Simulation summary

Calculations on a neutral missing oxygen atom (site 4 of 5) in O₇Sc₂SiTi (space group Cm) (33-atom host supercell, chemical potentials taken from the elemental phases) with DFT-PBEsol (remark: doubtful: it includes the strain energy of another functional's geometry) yield a formation enthalpy of 6.19 eV.

With PET-OMAD-S+D3(BJ) (machine-learned potential), we obtain for a neutral missing selenium atom (site 3 of 3) in SSb₄Se₃Te₂ (space group P1) (30-atom host supercell, chemical potentials taken from the elemental phases) a formation enthalpy of 1.73 eV.

Calculations on a neutral Sr vacancy in Sr2ZrRuO6 (space group I4/m) (30-atom cell, from the pure elements) with DFT-r2SCAN yield a formation enthalpy of 5.92 eV.

With MS2, we obtain for a neutral missing niobium atom in MoNb₂Si₈Ti (space group C222) (24-atom host supercell, chemical potentials taken from the elemental phases) (remark: doubtful: it includes the strain energy of another functional's geometry) a formation enthalpy of 3.14 eV.